| Compound | System | Functional | Minimum Mg-Al distance [angstrom] | Expansion normal to the boundary relative to the clean boundary [angstrom] |
|---|---|---|---|---|
| Mg at the Σ13 (510)[001] symmetric tilt grain boundary in fcc Al | substituting for Al, 0.82 solute atoms per nm² | r²SCAN | 2.96 | 0.00 |